DFT results

Task: estimate the r2SCAN with HSE06 band edges result for BaTi deposited on ZrO₂ (remark: a learned potential made the glass; doubtful).
Answer: barrier height ΦBp 4.36 eV

Task: estimate the r2SCAN+rVV10 with HSE06 band edges result for Fm-3m ZrN(100) on P63mc GaN(10-10) (remark: this method failed a lab check: a barrier's change between two metals on one substrate).
Answer: barrier height ΦBn 1.38 eV and barrier height ΦBp 1.82 eV

Task: estimate the r2SCAN+rVV10 result for face-centered cubic Ag(100)/cubic SnTe(100), lattice match 3.
Answer: shortest interatomic distance across the interface 2.80 Å and interfacial dipole 0.110 eV

Task: estimate the r2SCAN+rVV10 with HSE06 band edges result for the rock-salt LiF(100)/cubic BaSnO₃(110) heterojunction, lattice match 4.
Answer: VBM of the film relative to the substrate -2.89 eV and CBM of the film relative to the substrate 6.37 eV

Q: What does r2SCAN+rVV10 give for monoclinic MgWO₄(010)/cubic BAs(110)?
A: The work of separation is 0.493 J/m2, the shortest interatomic distance across the interface is 1.45 Å and the interfacial dipole is -1.11 eV.

Q: What does r2SCAN+rVV10 with HSE06 band edges give for a cubic Ir(111)/trigonal GeO₂(101̄1) Schottky contact (remark: this method failed a lab check: a barrier's change between two metals on one substrate)?
A: The barrier height ΦBn is 1.15 eV and the barrier height ΦBp is 4.28 eV.

Task: estimate the r2SCAN+rVV10 with HSE06 band edges result for P-3m1 Sc2C(0001) on I-42d AgAlSe2(101) (remark: this method failed a lab check: a barrier's change between two metals on one substrate).
Answer: barrier height ΦBn 0.447 eV and barrier height ΦBp 1.87 eV

Q: What does r2SCAN+rVV10 with HSE06 band edges give for P63/mmc BaNiO3(10-10) on P63/mmc MoS2(0001)?
A: The VBM of the film relative to the substrate is -0.117 eV and the CBM of the film relative to the substrate is 1.63 eV.

Q: What does r2SCAN+rVV10 give for Fm-3m Co2MnSi(110) on P4/nmm SnO(001)?
A: The shortest interatomic distance across the interface is 2.41 Å and the interfacial dipole is 0.868 eV.

Q: What does r2SCAN+rVV10 with HSE06 band edges give for a B2 HoRh(100)/wurtz-stannite AgCd₂GaS₄(100) Schottky contact (remark: this method failed a lab check: a barrier's change between two metals on one substrate; 4f levels left out)?
A: The barrier height ΦBn is 0.332 eV and the barrier height ΦBp is 1.89 eV.

Task: estimate the r2SCAN+rVV10 with HSE06 band edges result for the cubic InAs(100)/orthorhombic YCuS₂(100) heterojunction.
Answer: VBM of the film relative to the substrate 1.06 eV and CBM of the film relative to the substrate -1.30 eV

Q: What does r2SCAN+rVV10 with HSE06 band edges give for the half-Heusler YNiSb(110)/orthorhombic Cs₂P₃(111) heterojunction?
A: The VBM of the film relative to the substrate is 0.978 eV and the CBM of the film relative to the substrate is -0.0106 eV.

Q: What does r2SCAN+rVV10 give for cubic LiBr(100)/rock-salt LiF(100)?
A: The work of separation is 0.201 J/m2, the shortest interatomic distance across the interface is 2.47 Å and the interfacial dipole is 1.26 eV.

Q: What does r2SCAN+rVV10 give for orthorhombic NiSi(111)/tetragonal Bi₂O₂Se(101)?
A: The shortest interatomic distance across the interface is 1.95 Å and the interfacial dipole is 1.07 eV.

Task: estimate the r2SCAN+rVV10 result for δ-Ni₂Si(100)/orthorhombic Sb₂Se₃(101).
Answer: shortest interatomic distance across the interface 2.26 Å and interfacial dipole -0.599 eV

Q: What does r2SCAN+rVV10 give for hexagonal Ti(101̄0)/cubic HfN(100)?
A: The work of separation is 3.58 J/m2, the shortest interatomic distance across the interface is 2.18 Å and the V_CPD is 1.81 eV.

Task: estimate the r2SCAN+rVV10 result for orthorhombic Co₂Si(100)/monoclinic SrSiO₃(111̄) (remark: this method failed a lab check: work of separation).
Answer: work of separation 1.12 J/m2

Task: estimate the r2SCAN+rVV10 with HSE06 band edges result for Pm-3m CsPbBr3(110) on F-43m InP(110).
Answer: VBM of the film relative to the substrate 0.0851 eV and CBM of the film relative to the substrate -0.275 eV

Q: What does r2SCAN+rVV10 give for Fm-3m Co2FeAl(110) on Fm-3m Al(110)?
A: The work of separation is 3.58 J/m2, the shortest interatomic distance across the interface is 2.38 Å and the V_CPD is 0.653 eV.

Task: estimate the r2SCAN+rVV10 with HSE06 band edges result for Pm-3m RbAu(110) on P213 RuGe(110).
Answer: VBM of the film relative to the substrate -0.294 eV and CBM of the film relative to the substrate -0.664 eV

Task: estimate the r2SCAN+rVV10 result for Imma BaAg2(011) on Pm-3m ZrRh3(111).
Answer: work of separation 2.17 J/m2, shortest interatomic distance across the interface 2.65 Å and V_CPD -2.17 eV

Task: estimate the r2SCAN+rVV10 result for I4/mmm Ba2ZrO4(001) on Fm-3m Tl2PtCl6(100).
Answer: work of separation 0.329 J/m2, shortest interatomic distance across the interface 2.43 Å and interfacial dipole -1.25 eV

Q: What does a dielectric-dependent hybrid with spin–orbit coupling give for the β-(Al₀.₃₇₅Ga₀.₆₂₅)₂O₃/β-Al₀.₇₅In₀.₂₅GaO₃ heterojunction, coherently strained to (2̄01)-oriented β-Ga₂O₃ (remark: this method failed a lab check: barrier for holes)?
A: The VBM of the first layer relative to the second layer is -0.159 eV.

Task: estimate the r2SCAN+rVV10 result for tetragonal Sn(110)/monoclinic TiO(201̄).
Answer: work of separation 1.81 J/m2, shortest interatomic distance across the interface 2.83 Å and V_CPD 1.76 eV

Q: What does r2SCAN+rVV10 give for bcc Nb(110)/tetragonal Co₂B(211)?
A: The work of separation is 5.07 J/m2, the shortest interatomic distance across the interface is 2.25 Å and the V_CPD is -0.300 eV.

Task: estimate the r2SCAN+rVV10 result for hexagonal Ti(0001)/cubic SrO(100).
Answer: shortest interatomic distance across the interface 1.99 Å and interfacial dipole 4.35 eV

Task: estimate the r2SCAN+rVV10 result for tetragonal ZrH₂(112)/orthorhombic ZnSb(010).
Answer: shortest interatomic distance across the interface 2.02 Å and interfacial dipole -1.33 eV

Task: estimate the r2SCAN+rVV10 result for delafossite PtCoO₂(0001)/cubic RuSi(100) (remark: this method failed a lab check: work of separation).
Answer: work of separation 5.25 J/m2

Task: estimate the r2SCAN+rVV10 result for tetragonal HfH₂(101)/monoclinic ScAl₃N₄(010) [wurtzite (11-20)] (remark: this method failed a lab check: work of separation).
Answer: work of separation 1.73 J/m2

Task: estimate the HSE06 result for perovskite HfSrS₃.
Answer: calculated direct gap Eg^dir 2.32 eV and calculated SOC-corrected band gap 2.22 eV

Q: What does r2SCAN give for tetragonal Al₃Co₄Ta (I4/mmm, no. 139)?
A: The V/N is 12 Å^3/atom.

Q: What does r2SCAN with hybrid band edges give for Si₀.₇Tb₀.₃O₁.₁₃N₀.₄₈ on GaN (remark: a learned potential made the glass; this method failed a lab check: barrier for electrons; 4f levels left out)?
A: The conduction band discontinuity (insulator relative to the semiconductor) is 2.65 eV.